DFT results

Indium-site titanium (Ti<sub>In</sub>) (next to 3 As and 1 P) in In<sub>4</sub>Ga<sub>3</sub>P<sub>3</sub>As<sub>4</sub> (space group #8) (substitution level 1/12) was studied in r²SCAN+D3(BJ)-ATM, where its substitution energy E<sub>sub</sub> equals -0.1 eV.

Antimony-site arsenic (As<sub>Sb</sub>) in Cu<sub>5</sub>Sb (space group #12) (substitution level 1/6) was studied in DFT-PBEsol, where its substitution energy E<sub>sub</sub> equals -0.2 eV.

Titanium-site hafnium (Hf<sub>Ti</sub>) in TiNb<sub>2</sub>Mo<sub>5</sub> (space group #139) (substitution level 1/4) was studied in r²SCAN+SOC (remark: doubtful: it includes the strain energy of another functional's geometry), where its substitution energy E<sub>sub</sub> equals 0.3 eV.

Within DFT-PBEsol, indium-site thallium (Tl<sub>In</sub>) (site 2 of 2) in Mg<sub>12</sub>RhIn<sub>3</sub> (space group #123) (substitution level 1/6) is found to have a substitution energy E<sub>sub</sub> of 0.1 eV.

Pd substituting for Pt (site 1 of 2) in D024 TiPt3 (space group P63/mmc) (1 in 24) was studied in GAM (remark: doubtful: it includes the strain energy of another functional's geometry), where its substitution energy E<sub>sub</sub> equals 0.2 eV.

Germanium-site bismuth (Bi<sub>Ge</sub>) (site 6 of 6) in SnSi<sub>6</sub>CGe<sub>6</sub> (space group #8) (substitution level 1/18) was studied in DFT (LDA) (remark: doubtful: it includes the strain energy of another functional's geometry), where its substitution energy E<sub>sub</sub> equals 1.2 eV.

Within GAM, indium-site tin (Sn<sub>In</sub>) (site 8 of 8) in ordered InP<sub>0.125</sub>As<sub>0.375</sub>Sb<sub>0.5</sub> (space group #25) (substitution level 1/16) (remark: doubtful: it includes the strain energy of another functional's geometry) is found to have a substitution energy E<sub>sub</sub> of 0.3 eV.

Aluminum-site tantalum (Ta<sub>Al</sub>) in D0c Pt<sub>3</sub>Al (substitution level 1/8) was studied in PET-OMat-S (machine-learned potential), where its substitution energy E<sub>sub</sub> equals -0.4 eV.

Phosphorus-site gold (Au<sub>P</sub>) in silver thiophosphate (space group #31) (substitution level 1/4) was studied in r²SCAN+SOC, where its substitution energy E<sub>sub</sub> equals 3.3 eV.

Tellurium-site arsenic (As<sub>Te</sub>) (site 1 of 2) in ordered PbS<sub>0.4</sub>Te<sub>0.6</sub> (space group #12) (substitution level 1/9) was studied in PET-MAD-S 1.6 (machine-learned potential), where its substitution energy E<sub>sub</sub> equals 0.8 eV.

Cadmium-site aluminum (Al<sub>Cd</sub>) (site 1 of 5) in Cd<sub>5</sub>ZnS<sub>6</sub> (space group #6) (substitution level 1/20) was studied in DFT (LDA) (remark: doubtful: it includes the strain energy of another functional's geometry), where its substitution energy E<sub>sub</sub> equals 0.0 eV.

Within hybrid DFT (HSE06), cobalt-site copper (Cu<sub>Co</sub>) in CoSnF<sub>6</sub> (space group #148) (substitution level 1/4) (remark: doubtful: it includes the strain energy of another functional's geometry) is found to have a substitution energy E<sub>sub</sub> of 2.5 eV.

Within DFT-PBEsol, copper-site silver (Ag<sub>Cu</sub>) in ScCu<sub>4</sub>In (space group #216) (substitution level 1/16) is found to have a substitution energy E<sub>sub</sub> of 0.4 eV.

Beryllium-site boron (B<sub>Be</sub>) in ordered BeGeP<sub>1.5</sub>As<sub>0.5</sub> (space group #5) (substitution level 1/8) was studied in DFT-PBEsol (remark: doubtful), where its substitution energy E<sub>sub</sub> equals 1.2 eV.

Sn substituting for Al (site 2 of 3) in Sr2AuAg3Al4 (space group C222) (1 in 12) was studied in DFT-PBEsol, where its substitution energy E<sub>sub</sub> equals -0.3 eV.

Within PET-MAD-S 1.6 (machine-learned potential), Si substituting for Ga (5-fold site) in ScPdGa4 (space group P21/m) (1 in 16) is found to have a substitution energy E<sub>sub</sub> of 0.3 eV.

Tantalum-site sodium (Na<sub>Ta</sub>) in L12 TaCo<sub>3</sub> (space group #221) (substitution level 1/8) was studied in PET-MAD-S 1.6 (machine-learned potential), where its substitution energy E<sub>sub</sub> equals 4.9 eV.

Selenium-site arsenic (As<sub>Se</sub>) in Ba<sub>2</sub>Zn<sub>2</sub>O<sub>2</sub>SeTe (space group #156) (substitution level 1/4) was studied in hybrid DFT (HSE06), where its substitution energy E<sub>sub</sub> equals 2.7 eV.

Tin-site niobium (Nb<sub>Sn</sub>) in BaB<sub>2</sub>SnO<sub>6</sub> (space group #148) (substitution level 1/4) was studied in DFT-PBEsol, where its substitution energy E<sub>sub</sub> equals -2.0 eV.

Bi substituting for Sn (next to 1 Ge and 3 Sn) in Sn5Ge7 (space group P3) (1 in 15) was studied in DFT-PBEsol, where its substitution energy E<sub>sub</sub> equals 0.5 eV.

Within hybrid DFT (HSE06), oxygen-site nitrogen (N<sub>O</sub>) in Ru<sub>4</sub>Cu<sub>3</sub>O<sub>12</sub> (space group #204) (substitution level 1/24) is found to have a substitution energy E<sub>sub</sub> of 2.2 eV.

Silicon-site lead (Pb<sub>Si</sub>) in ordered ZnSn<sub>0.5</sub>Si<sub>0.5</sub>P<sub>2</sub> (space group #82) (substitution level 1/5) was studied in r²SCAN+rVV10, where its substitution energy E<sub>sub</sub> equals 1.5 eV.

Selenium-site phosphorus (P<sub>Se</sub>) (site 3 of 5) in ordered Cd<sub>0.6</sub>Hg<sub>0.4</sub>Se (space group #8) (substitution level 1/15) was studied in hybrid DFT (HSE06) (remark: doubtful: it includes the strain energy of another functional's geometry), where its substitution energy E<sub>sub</sub> equals 2.4 eV.

Within hybrid DFT (HSE06), zirconium-site silver (Ag<sub>Zr</sub>) in rock-salt zirconium carbide (substitution level 1/16) (remark: doubtful: it includes the strain energy of another functional's geometry) is found to have a substitution energy E<sub>sub</sub> of 7.8 eV.